cubic FeAlSr$_{6}$O$_{2}$ [No. 225] by N12 → magnetic moment 0.15 μB per atom